r²SCAN predicts that S substituting for Te in Y6ZnTe2 (P-62m) (1 in 6) has a substitution energy of 0.0 eV.

HSE06+D3(BJ) predicts that the Te_Se defect (site 1 of 2) in Pd₃Se₄ (R3̄m) (substitution level 1/16) has a substitution energy of -0.2 eV.

r2SCAN+D3(BJ)-ATM gives the Se_P defect (next to 4 In) in ordered In₀.₅Ga₀.₅P₀.₅As₀.₅ (P4̄m2) (substitution level 1/8) a substitution energy of 0.4 eV.

HSE gives I substituting for Te in ZrTe (P-6m2) (1 in 18) (remark: doubtful: it includes the strain energy of another functional's geometry) a substitution energy of 1.6 eV.

r2SCAN+rVV10 gives the Ag_Au defect in La₂Ni₄AuSb₃ (P4̄m2) (substitution level 1/4) a substitution energy of 0.5 eV.

r2SCAN+D3(BJ) gives the H_O defect in NaCl-type baria (substitution level 1/16) a substitution energy of 4.9 eV.

GGA-PBEsol predicts that the Ir_Pt defect in Y₅Pt₂Ag (Fmmm) (substitution level 1/8) has a substitution energy of 0.6 eV.

PET-MAD-S 1.6 (machine-learned potential) gives the Na_Mg defect in Mg₂RuH₄ (Cmcm) (substitution level 1/16) a substitution energy of 0.9 eV.

HSE predicts that the Ga_Si defect in CuInSiSe₄ (I4̄) (substitution level 1/5) (remark: doubtful: it includes the strain energy of another functional's geometry) has a substitution energy of 0.8 eV.

HSE gives the Pb_Ba defect in Ba₂TiSnO₆ (Fm3̄m) (substitution level 1/8) a substitution energy of 4.5 eV.

BEEF-vdW gives the Cu_Ir defect (next to 12 Ir) in Ir₃Rh (P4/mmm) (substitution level 1/24) (remark: doubtful: it includes the strain energy of another functional's geometry) a substitution energy of 0.5 eV.

r2SCAN+rVV10 predicts that the Cl_S defect (site 3 of 3) in MgLa₃AlS₇ (P6₃) (substitution level 1/14) has a substitution energy of 0.9 eV.

r²SCAN predicts that the As_O defect (site 4 of 4) in La₃InO₆ (Cmc2₁) (substitution level 1/24) has a substitution energy of 5.7 eV.

MS0 predicts that La substituting for Sr in Sr2Cu3InSn4 (C222) (1 in 6) (remark: doubtful: it includes the strain energy of another functional's geometry) has a substitution energy of -0.6 eV.

HSE predicts that the Ag_Au defect (next to 10 Au and 2 Ni) in NiAu₇ (Fm3̄m) (substitution level 1/28) has a substitution energy of -0.1 eV.

vdW-DF3-opt2 predicts that the Tl_Al defect in TiNi₂Al (P6₃/mmc) (substitution level 1/8) has a substitution energy of 2.2 eV.